DFT results

[DFT (r2SCAN)] CdTe, Zr_Cd center, charge +2, atom: Te with 1 Zr at 2.78 Å and 3 Cd at 2.98 Å, 2.8 Å from the defect: ground-state Bader charge of Te = -0.77 e, change in Te Bader charge relative to the perfect crystal = -0.17 e